AlCrV2O6 (space group Ibca) | hybrid DFT (HSE06) | formation energy: -2.73 eV/atom
Li8TlPb2BiO12 (space group P2) | DFT (r2SCAN) | formation energy: -1.55 eV/atom
Ni(NO3)2 (space group Pa-3) | r²SCAN+U+rVV10 | formation energy: -0.58 eV/atom; vs expt.: Ni(NO3)2 (phase not stated): formation enthalpy -0.478 eV/atom (298 K)
Ta2MoTe2 (space group I4/mmm) | r²SCAN+rVV10 | formation energy: -0.24 eV/atom
Hf2Hg4Zn (space group P4/mmm) | DFT (r2SCAN) | formation energy: 0.02 eV/atom
α-As2Te3 | r²SCAN+rVV10 | formation energy: -0.01 eV/atom; vs expt.: formation enthalpy -37.656 kJ/mol, or -0.078056 eV/atom (298.15 K)
LiVO(PO4) (space group P-1) | r²SCAN+U | formation energy: -2.57 eV/atom
Ti2GeSi (space group P21/m) | DFT (r2SCAN) | formation energy: -0.71 eV/atom